Calculated properties

According to PBEsol+SOC, ClEuF [P4/nmm] has a magnetic moment per atom of 2.3 Bohr magnetons per atom.
At the MS-B86bl level, MoWPt2Pd2 [Pmm2] (2 + 2 superlattice) (remark: doubtful: it includes the strain energy of another functional's geometry) shows a formation enthalpy of -0.3 eV per atom.
At the HSE06 level, BiCs$_2$S$_4$Sb [P3m1] (superlattice period 3 + 3) shows a formation enthalpy of -0.7 eV per atom.
According to HSE06, a 2D form of S$_2$SnZn (parallel-stacked bilayer, S on top of S) (remark: doubtful) has a work function Φ of 3.2 eV.
According to r2SCAN, ordered ZrIn0.5Al0.25Ga0.25 [Cmmm] (1/1 superlattice) has a density of states within about 0.4 eV of the Fermi energy of 0.624 states/eV per atom.
According to r2SCAN, Pt$_3$Ta$_2$Zn$_3$ [Pmm2] (superlattice period 1 + 1) has a volumetric mass density of 15.43 g/cm^3, a mean distance to the closest neighbouring atom of 2.687 Å, a lattice parameter a of 2.858 Å, a b-axis lattice constant of 9.062 Å, a unit cell dimension c of 4.750 Å and a mean interatomic distance between zinc and its 12 nearest neighbouring atoms of 2.796 Å.
At the PBEsol level, Ag$_5$Au$_5$Pt$_2$ [Pmma] (superlattice period 2 + 2) shows a density of states within about 0.4 eV of the Fermi energy of 0.381 states/eV per atom.
At the r2SCAN level, Al$_3$CuScTi [P$\bar{6}$m2] (superlattice period 2 + 2) shows a V/N of 16 Å³/atom.
At the PBEsol level, As$_2$Mg$_2$PSbSn$_2$ [P1] (superlattice period 1 + 1) shows a computed E$_g$ of 0.5 eV.
According to HISS, Zr2PtCo3Si2Ge2 [Pmm2] (1 + 1 superlattice) has a computed E$_g$ of 0.0 eV.
At the PBEsol level, CoPt$_2$W [Cmcm] shows a volumetric mass density of 18.97 g/cm^3, a mean distance to the closest neighbouring atom of 2.630 Å, a lattice parameter a of 5.335 Å, a b-axis lattice constant of 9.471 Å, a unit cell dimension c of 4.385 Å and a mean interatomic distance between tungsten and its 12 nearest neighbouring atoms of 2.687 Å.
At the PBEsol level, Ru$_2$Ta$_5$V$_5$ [Pmma] (superlattice period 2 + 2) shows a V/N of 15 Å³/atom.
According to MACE-MPA-0 (machine-learned potential), AuCuSn$_2$U$_2$ [P$\bar{6}$m2] (superlattice period 1 + 1) has a Debye temperature (elastic) of 187.0 K.
At the MS2 level, Ba$_2$Br$_2$CNP [Cm] shows a strong optical absorption onset E$_{onset}$ at 10 μm⁻¹ of 3.249 eV, a spectral reflectance at 589 nm of 13.05 %, a refractive index n (λ = 589 nm) of 2.131, an extinction coefficient k at 589 nm of 0.000, a refractive index n (λ = 193 nm) of 1.886 and an extinction coefficient k at 193 nm of 0.883.
According to LDA, Nb2Ir2SiGe [P-6m2] has a V/N of 15 Å³/atom.
At the LDA level, CuAl2-type NiTa$_2$ shows a spectral reflectance at 589 nm of 59.25 %, a refractive index n (λ = 589 nm) of 3.009, an extinction coefficient k at 589 nm of 3.670, a refractive index n (λ = 193 nm) of 1.426 and an extinction coefficient k at 193 nm of 2.176.
At the r2SCAN-L level, Al$_2$CLu$_6$O [P4/mmm] (superlattice period 2 + 2) shows a density of states within about 0.4 eV of the Fermi energy of 0.443 states/eV per atom.
At the r2SCAN level, ZnCd5SeSTe4 [P3m1] (2/2 superlattice) shows a volumetric mass density of 5.514 g/cm^3, a mean distance to the closest neighbouring atom of 2.668 Å, a lattice parameter a of 4.451 Å, a unit cell dimension c of 43.84 Å, a mean interatomic distance between sulfur and its 4 nearest neighbouring atoms of 2.600 Å and a mean interatomic distance between selenium and its 4 nearest neighbouring atoms of 2.661 Å.
At the LDA level, Co$_2$FeGa$_2$Ir$_2$Zn [P4mm] (superlattice period 1 + 1) shows a magnetocrystalline anisotropy energy E$_{MCA}$ (positive favors an easy axis) of -0.174 meV per atom, a magneto-crystalline anisotropy energy (MAE) per volume (positive values favour an easy axis) of -2.313 MJ/m³, an orbital contribution to the magnetic moment of the most magnetic element of 0.062 μB, a Poisson's ratio (Voigt–Reuss–Hill average) of 0.315, a v$_L$ (polycrystal) of 5.407 km/s and a S-wave velocity of the polycrystalline material of 2.812 km/s.
At the BEEF-vdW level, ordered Ba$_{0.5}$Sr$_{0.5}$O$_2$ [C2/m] (superlattice period 1 + 1) (remark: doubtful) shows a harmonic mean of the directional hole effective masses of 3.319 m_0.
At the HSEsol level, Ga2Bi2SeS [Cm] (1 + 1 superlattice) shows a computed E$_g$ of 0.7 eV.
At the RPA@r2SCAN level, TiTaWCo [F-43m] shows a formation enthalpy of -0.1 eV per atom.
According to evGW@r2SCAN, AsInSZn [R3m] has a computed E$_g$ of 1.0 eV.
According to r2SCAN+D3(BJ), Sn4S4Se3Te [P3m1] has a density of states within about 0.4 eV of the Fermi energy of 0.157 states/eV per atom.